Calculated properties

crystal  space group  functional  remark  ΔE_mix vs. Im-3m Ti3Mo5 and Im-3m Nb3Mo5 [meV per atom]
tetragonal TiNb2Mo5  I4/mmm  LDA (VWN)  doubtful: it includes the strain energy of another functional's geometry  -5.628